First-principles data

compound	symmetry	theory	result
Ca3Fe2Ge3O12	Ia-3d	r2SCAN+U	stiffness coefficient c11 248 GPa; stiffness coefficient c12 87.3 GPa; stiffness coefficient c44 73.6 GPa
W4Al11	P-1	DFT-r2SCAN	stiffness coefficient c24 -10.6 GPa; stiffness coefficient c25 -3.2 GPa; stiffness coefficient c26 -8.9 GPa; stiffness coefficient c34 10.4 GPa; stiffness coefficient c35 4.1 GPa; stiffness coefficient c36 19.7 GPa